DFT results

| compound | space group | system | method | remark | result |
|---|---|---|---|---|---|
| Ti₃TaC | C2/m | F_C defect, 1 in 6 | r²SCAN+SOC | doubtful: it includes the strain energy of another functional's geometry | substitutional energy -1.9 eV |
| Sc₈Ge₃BiTe₄ | R-3m | - | r²SCAN | - | density of states N(E) averaged over approximately E_F ± 0.4 eV 0.251 states/eV per atom |
| Zr₄InC₂Se | P-6m2 | v_Zr⁰ defect (site 2 of 2), 32-atom cell | PBEsol | - | density of states N(E) averaged over approximately E_F ± 0.4 eV 0.380 states/eV per atom |
| Nb₃TeI₇ | P3m1 | atomically thin sheet, 1 layer | LDA | doubtful | ionisation energy 5.0 eV |
| IrCu3Al6 | P3m1 | (11-20) surface, 6.2 Å film | PBEsol | doubtful | density of states N(E) averaged over approximately E_F ± 0.2 eV 0.339 states/eV per atom |
| RuIr₃ | Pm-3m | - | HSE06 | - | theoretical energy band gap 0.0 eV |
| LaAgSeTe | P2₁/c | - | GW (G0W0@r²SCAN) | - | theoretical largest eigenvalue gap in the neighborhood of the Fermi level 1.268 eV; theoretical E_gap (HOMO-LUMO) 1.268 eV |
| Co₃Cu₃S₈ | R-3m | v_Co⁰ defect, 28-atom cell | r²SCAN | - | average outward displacement of the defect's nearest neighbors -0.077 Å; maximum host-atom displacement Δr_max 0.595 Å |
| ordered Ti₀.₂₅Hf₀.₇₅Se₂ | P2/m | - | rev-vdW-DF2 | - | cell volume per atom 24 Å3/atom |
| TaCuZn₂ | Cmmm | - | BEEF-vdW | - | cell volume per atom 15 Å3/atom |
| ScFeIrRh | F-43m | (110) surface, 8.7 Å film | BEEF-vdW | - | density of states N(E) averaged over approximately E_F ± 0.2 eV 0.647 states/eV per atom; spin polarisation near the Fermi level -19.01 %; maximum site-projected spin moment 3.120 μB |
| AuAg₄Sn | - | (010) slab, about 9 Å thick (on the ordered crystal's own axes), with Sb for the outermost Sn | HSEsol | - | theoretical energy band gap 0.0 eV |
| Y₁₀In₃Sn₃ | P-62m | v_In⁰ defect, 32-atom cell | r²SCAN+rVV10 | - | density of states N(E) averaged over approximately E_F ± 0.4 eV 0.725 states/eV per atom |
| copper metasilicate (CuSiO₃) | Pmma | Sn_Si defect, 25% Sn | r²SCAN+rVV10 | not the ground state | net μ_spin per cell 4 μB; maximum site-projected spin moment 0.712 μB |
| Mo₂Rh₃Co₃ | P-6m2 | v_Mo⁰ defect (site 2 of 2), 24-atom cell | r²SCAN | - | density of states N(E) averaged over approximately E_F ± 0.4 eV 0.753 states/eV per atom; spin polarisation near the Fermi level -23.23 %; net μ_spin per cell 12.66 μB; maximum site-projected spin moment 1.751 μB |
| Y₄SnBi₂ | I-42d | Al_Sn defect, 1 in 4 | r²SCAN | - | substitutional energy 1.1 eV |
| ScCo₂Zn | Cmcm | - | r²SCAN | doubtful: it relaxed to a cell whose proportions differ from the given one's by over 8% | incompressibility 108 GPa |
| V₂NbTa₂C₅ | R-3m | neutral vanadium on the tantalum site, 40-atom cell, from the pure elements | r²SCAN | - | formation energy E_f 0.3 eV |
| CaPb₂O₂Cl₂ | - | In_Pb defect in a sheet, 1 in 10 | LDA | - | net μ_spin per cell 1 μB; maximum site-projected spin moment 0.674 μB |
| Bi₂SSe₂ | - | v_Se⁰ defect (3-fold site) in a sheet, 35-atom cell | PBEsol | doubtful | ionisation energy 5.7 eV |
| WSnF₅(100) slab | C2/c | 8.4 Å film | TASK | - | work function φ 3.8 eV |
| PdNi₄S₈(001) slab | F-43m | 9.4 Å film | r²SCAN+rVV10 | - | work function φ 5.6 eV |
| Pt₂NiCuAl₆(11-20) slab | P3m1 | 6.2 Å film | MACE-MPA-0 (machine-learned potential) | - | γ_surf 1.3 J m-2 |
| SrCa₈Pd₆ | R-3 | - | HSE06 | - | theoretical energy band gap 0.0 eV |
| Pt₂ZnGe₂(11-20) slab | P-3m1 | 8.6 Å film | r²SCAN+SOC | - | work function φ 4.6 eV |
| NbW₂(100) slab | Cmmm | 6.4 Å film | HSE06 | doubtful: it includes the strain energy of another functional's geometry | γ_surf 4.0 J m-2 |
| La₄HfAs₅ | I4 | P_As defect (next to 2 Hf and 4 La), 1 in 15 | HSE06 | - | substitutional energy -0.1 eV |
| Rh₂AgSi(110) slab | P4/mmm | 4.0 Å film | HSE06 | - | density of states N(E) averaged over approximately E_F ± 0.2 eV 0.438 states/eV per atom |
| Ba2Sr8Mg | C2/m | (001) surface, 8.7 Å film | GAM | - | density of states N(E) averaged over approximately E_F ± 0.2 eV 1.519 states/eV per atom |
| Sr₂CuFeO₃S(100) slab | P4/nmm | 3.8 Å film | HSE03 | doubtful: a reported test of magnetic order or of stability may not show what is said of it | net magnetization 0.6 Bohr magnetons per atom |
| Sr₄HgPb₂ | R-3m | - | r²SCAN | - | cell volume per atom 38 Å3/atom |
| BaLiBiTe₃ | P2₁/m | - | LDA | doubtful: it includes the strain energy of another functional's geometry | E_form -0.9 eV per atom |